Formula & System & Method & Remark & Result \\
\hline
gaseous ZnClI & name: chloroiodozinc & r²SCAN-D4//ωB97X-D3(BJ) & this method's mean absolute error is over its lab check's limit & IE_v 9.88 eV \\
gaseous TaF4(NH2) & name: amidotetrafluorotantalum & B2GP-PLYP-D3(BJ)//ωB97X-D3(BJ) & not checked against measurements & IE_v 11.31 eV; adiabatic ionization energy 9.99 eV; vertical electron affinity EA_v 0.16 eV; electron affinity (adiabatic) 0.69 eV; E(neutral) − E(anion) at the anion's equilibrium geometry 1.32 eV \\